Simulation summary

Calculations on Ta(Zr) in ZrBr2I2 (P-1) (on 1 of 6 sublattice sites) with DD-r²SCANH yield a calculated gap between filled and empty levels of 2.477 eV, a net spin moment of the cell of 1 μB and a largest spin moment on one atom of 0.744 μB.

With r²SCAN+D3(BJ), we obtain for Se substituting for N in Ta3Zn2N (P4132) (1 in 4) a calculated gap between filled and empty levels of 0.000 eV.

With HSE06, we obtain for As(Ge) (site 2 of 13) in ordered Ge6.5Si0.5C (P1) (on 1 of 26 sublattice sites) a calculated gap between filled and empty levels of 0.000 eV.

Calculations on Sb(Cr) in WMo2Cr (F-43m) (on 1 of 8 sublattice sites) with HSE06 (remark: doubtful: a hybrid seldom loses a moment, so this one has probably kept a false state from its start) yield a calculated gap between filled and empty levels of 0.000 eV, a net spin moment of the cell of 0.000 μB and a largest spin moment on one atom of 0.001 μB.

With HSE06, we obtain for V(Cd)[0] in Cd4OF6 (P42/nmc) (calculated in a cell of 44 atoms) a calculated gap between filled and empty levels of 0.048 eV, a net spin moment of the cell of 2 μB and a largest spin moment on one atom of 0.909 μB.

Calculations on Ga(Pb) in TiPdPb (F-43m) (on 1 of 8 sublattice sites) with HSE06 yield a calculated gap between filled and empty levels of 0.000 eV.

With LDA, we obtain for As(Se) (site 2 of 2) in Mo4SSe2Te5 (Cm) (on 1 of 4 sublattice sites) a calculated gap between filled and empty levels of 0.000 eV.

Calculations on Mg(Sn)[0] (site 2 of 2) in MgSnSb (P1) (calculated in a cell of 24 atoms) with LDA yield a calculated gap between filled and empty levels of 0.000 eV.

Calculations on a neutral P vacancy (site 2 of 3) in Nb4AsP3 (Pc) (32-atom cell) with HSE06 (remark: doubtful) yield a calculated gap between filled and empty levels of 0.000 eV.

Calculations on W3MoS2Se4Te2 (P3m1) with HSE06+D3(BJ) yield a calculated gap between filled and empty levels of 0.328 eV.

Calculations on Bi(Se) (next to 6 Pb) in MgPb2Se3 (P-3m1) (on 1 of 12 sublattice sites) with GGA-PBEsol yield a calculated gap between filled and empty levels of 0.000 eV.

With LDA, we obtain for Bi(Te) (site 1 of 3) in Cd4Hg4S5Te3 (Pm) (on 1 of 6 sublattice sites) (remark: doubtful: the moment doesn't fit the electron count, so bands are partly filled on this k-mesh) a calculated gap between filled and empty levels of 0.000 eV.